crystal & system & method & remark & Cu 2p3/2 BE (vs. E$_F$, one-point calibration to experiment) [eV] & Cu 2p3/2 BE shift from the substrate signal [eV] & Cu 2p3/2 BE shift from the substrate line (initial-state part only) [eV] & final-state relaxation term in BE(Cu 2p3/2) − BE(substrate Cu 2p3/2) [eV] \\
\hline
bare Cu(111) & surface Cu atom (bonded to 9 Cu, and to Br of the adsorbate; level with the adsorbate-free surface's top heavy atom; one of 4 alike) beside intact adsorbed HfBr4, coverage 1.14 per nm² & r2SCAN ΔSCF on r2SCAN+rVV10 geometries & its lab check passed, but had no case like this & 932.63 & -0.17 & -0.33 & 0.16 \\